Computed values

PET-OMat-S (machine-learned potential) run on (110) half-Heusler MgNiBi surface (F-43m, cubic), thickness t = 4.4 Å finished: surface energy σ = 0.74 J m⁻²
PBEsol run on LuTe2 (P4/nmm, tetragonal), neutral Lu self-interstitial (Lu_{i}), 24-atom supercell finished: maximum host-atom displacement = 0.735 Å
r²SCAN+D3(BJ)-ATM run on CuPt-type In0.5Ga0.5As finished: calculated energy separation between the highest filled and lowest empty states = 0.172 eV
LDA run on PdNb2O3S3 (Cm), sheet, 1 layer finished: density of states N(E) averaged over approximately E_F ± 0.2 eV = 0.131 states/eV per atom
LDA run on ZrOS (P213), (001) surface, 5.7 Å film finished: ionization potential = 5.69 eV
LDA run on (001) Fe2Si surface (I4/mmm, tetragonal), thickness t = 13.2 Å finished: density of states N(E) averaged over approximately E_F ± 0.2 eV = 0.980 states/eV per atom, spin polarisation in the vicinity of the Fermi level = -22.02 %, largest atomic spin magnetic moment = 2.248 μB
GFN1-xTB (tight binding) run on ordered In0.5Ga0.5As0.375P0.625 (Amm2, orthorhombic) finished: cell volume per atom = 24.2 Å³ per atom
PET-OMat-S+D3(BJ) (machine-learned potential) run on CdI2-type HfS2, sheet, 1-layer slab finished: heat of formation = -1.61 eV per atom